First-principles data

We ran DFT (LDA) on CsAuC2 (P4/mmm) and found that its volume is 27.2 Å³/atom.
When Al5P2As3 (I-4m2) (at 1.5 GPa) is calculated with r2SCAN+D4, the volume is 21.3 Å³/atom.